{"compound": "HfZr3N4", "space_group": "P4/mmm", "system": "(110) surface, 4.5 Å film", "method": "hybrid DFT (HSE06)", "remark": "doubtful: it includes the strain energy of another functional's geometry", "E_surf [J/m^2]": 1.57}